{"compound": "Hg3Be2Se4Te", "space_group": "Imm2", "system": "on the lattice of Cd3Be2Se4Te", "method": "PBEsol", "density of states within about 0.2 eV of the Fermi level [states/eV per atom]": 0.028}
{"compound": "Co4RuNb", "space_group": "F-43m", "method": "rSCAN", "magnetic moment [μB/atom]": 1.21}
{"compound": "CaSrB4C4", "space_group": "P4/nbm", "method": "HSE06", "formation energy [eV/atom]": -0.35}
{"compound": "CoLaH5", "space_group": "Immm", "method": "r2SCAN", "volume [Å³/atom]": 8.8}